PW91 predicts that Mg2CdZnO4 (space group P4mm) (+1.6% uniaxial strain along [110], other dimensions held) has a calculated bandgap energy of 0.74 eV.
HSE06 predicts that NbCu$_{3}$Se$_{2}$S$_{2}$ (space group #35) ((001) biaxial strain, ε$_{∥}$ = +1%, ε$_{⊥}$ = 0) has a calculated bandgap energy of 2.37 eV.
r²SCAN gives Bi$_{2}$ZnSr$_{2}$ (space group #72) (+2.4% uniaxial deformation along [001]) a calculated bandgap energy of 0.00 eV.
LDA predicts that a sheet of AlSe (on the lattice of GaSe) has a calculated bandgap energy of 1.94 eV.
HSE03 gives AlGaLu$_{2}$O$_{6}$ (space group #146) a calculated bandgap energy of 5.16 eV.
SCAN gives TiNb3Ru4 (space group Cmmm) (+2% uniaxial strain along [100]) a calculated bandgap energy of 0.00 eV.
LDA predicts that an atomically thin sheet of tin(II) oxide (+3% in-plane biaxial strain) has a calculated bandgap energy of 2.42 eV.
r²SCAN0 gives CuAu-I ordered GaInAs2 (space group P-4m2) (-1% biaxial strain in the (001) plane) a calculated bandgap energy of 1.63 eV. In experiments on unstrained Ga0.5In0.5As (alloy, F-43m), the band gap is 0.75 eV.